Computed values

We ran DD-RSH-CAM on Al(i) in zinc-blende indium arsenide (remark: this charge state isn't settled) and found that its nearest-neighbor Al-As distance (charge state +3) is 2.53 Å.

When Al(i) in cubic gallium arsenide is calculated with DD-RSH-CAM, the nearest-neighbor Al-As distance (charge state +3) is 2.46 Å.